DFT results

Q: What does DFT-r2SCAN give for S4Ti5 (I4/m)?
A: The volumetric mass density is 4.117 g/cc, the average nearest-neighbor distance is 2.475 Å, the lattice parameter along the a axis is 9.388 Å, the c-axis lattice parameter is 3.364 Å and the mean nearest-neighbour (NN) distance of sulfur for a coordination number of 6 is 2.497 Å.

Q: What does PET-OMAD-S (machine-learned potential) give for Ba3Hg2P4 (C2/m)?
A: The G_Hill is 26.06 GPa, the Young's modulus (Voigt–Reuss–Hill average) is 65.86 GPa, the Γ-point frequency of the computational cell's topmost phonon branch is 408.4 1/cm, the Voigt-Reuss-Hill Poisson ratio ν_VRH is 0.264, the v_L (polycrystal) is 3.539 km/s and the S-wave velocity of the polycrystalline material is 2.005 km/s.

Task: estimate the WC result for a neutral missing gold atom (VAu) in AuLa5Ru2 (Fmmm) (32-atom simulation cell, with respect to the elemental phases) (remark: doubtful: it includes the strain energy of another functional's geometry).
Answer: defect formation energy 2.26 eV

Q: What does DFT-r2SCAN give for the (11-20) surface of Ca4La (R-3m) (7.6 Å film)?
A: The γ_surf is 0.60 J/m^2.

Task: estimate the DFT-PBEsol result for AuHfIn (I4/mmm).
Answer: B_0 102 GPa

Q: What does DFT (LDA) give for the (100) surface of Sc3SiSe2 (Immm) (7.6 Å film) (remark: doubtful: it includes the strain energy of another functional's geometry)?
A: The γ_surf is 1.36 J/m^2.

Q: What does PET-OMAD-S (machine-learned potential) give for Ba8IrSr6 (R-3)?
A: The lowest q = 0 optical phonon frequency ν_opt (minus sign if imaginary) is 30.05 1/cm.

Q: What does DFT-r2SCAN give for Sc3Rh2Al (P4/mmm)?
A: The lattice parameter along the a axis is 3.249 Å, the c-axis lattice parameter is 9.932 Å, the volumetric mass density is 5.822 g/cc, the average nearest-neighbor distance is 2.800 Å and the shortest interatomic contact is 2.767 Å.

Task: estimate the GAM result for a (001) slab of AgBiSn2 (Cmcm) (film 12.8 angstroms in thickness) (remark: doubtful).
Answer: average DOS within approximately ±0.2 eV of the Fermi level 0.561 states/eV per atom

Q: What does WC give for Br4CuGa (I-4) (remark: doubtful: it includes the strain energy of another functional's geometry)?
A: The formation enthalpy is -0.76 eV per atom.

Q: What does DFT-PBEsol give for a neutral Ti-on-Hf antisite in Hf2TiSi2 (P4/mbm) (30-atom cell)?
A: The average DOS within approximately ±0.4 eV of the Fermi level is 0.792 states/eV per atom.

Q: What does PET-MAD-S 1.6 (machine-learned potential) give for Ti2TaAl9 (C2/m)?
A: The lowest q = 0 optical phonon frequency ν_opt (minus sign if imaginary) is 122.7 1/cm.

Task: estimate the DFT-PBEsol result for a (0001)-oriented film of IrO6Ru2 (slab thickness ca. 8 Å, Miller indices {111} referred to the underlying cubic lattice).
Answer: average DOS within approximately ±0.2 eV of the Fermi level 0.386 states/eV per atom

Q: What does DFT-HSE06 give for NZr4 (Cmce)?
A: The average DOS within approximately ±0.2 eV of the Fermi level is 0.395 states/eV per atom.

Q: What does DFT-PBEsol give for antimony on the germanium site (SbGe) (next to 5 Se and 1 Te) in Ge3Se5Sn3Te (Cm) (16.7% Sb-doped)?
A: The lattice parameter along the a axis is 18.31 Å, the b lattice parameter is 4.086 Å, the c-axis lattice parameter is 8.413 Å, the average bond length at the dopant site (6 nearest neighbors) is 2.924 Å and the relative change in volume per atom is 1.371 %.

Task: estimate the SOGGA result for Ba4SSe3 (R-3m).
Answer: directional harmonic mean hole mass ⟨1/m_h*⟩⁻¹ 0.499 mₑ